DFT results

compound, space group, functional, DOS within ~0.2 eV of E_F [states/eV per atom], average v_F [10⁵ m/s]
AlZn, Fd3̄m, DFT (r2SCAN), 0.339, 13.61
Nb₂Ta, Fmmm, DFT (LDA), 1.476, 4.659